Ba2CaB2O6 [R-3m, rhombohedral]
functional: GGA-PBEsol
conduction-band effective mass: 0.50 m0

AgHg2TlSe2S2 [Cm, monoclinic]
functional: HISS
conduction-band effective mass: 0.07 m0

YAgSe2 [P-421m, tetragonal]
functional: rev-vdW-DF2
conduction-band effective mass: 0.30 m0

Pb4S3Se [C2/m, monoclinic]
functional: HSE
remark: doubtful
conduction-band effective mass: 0.16 m0

SrMgO2 [P4/nmm, tetragonal]
functional: AM05
conduction-band effective mass: 0.56 m0

Rb3OI [Pm-3m, cubic]
functional: r²SCAN
conduction-band effective mass: 0.33 m0

HfSi3C4 [R3m, rhombohedral]
functional: r²SCAN
conduction-band effective mass: 0.75 m0

Zr3PbO8 [P-43m, cubic]
functional: mBJ
conduction-band effective mass: 1.51 m0

KRhS2 [P-3m1]
functional: GGA-PBEsol
conduction-band effective mass: 0.42 m0

AgBi2PO6 [P2/m]
functional: mBJ
conduction-band effective mass: 1.65 m0

Mg2HgZnTe4 [P-4m2]
functional: optB88-vdW
conduction-band effective mass: 0.10 m0

NaHSe [R-3m, rhombohedral]
functional: LDA
conduction-band effective mass: 0.32 m0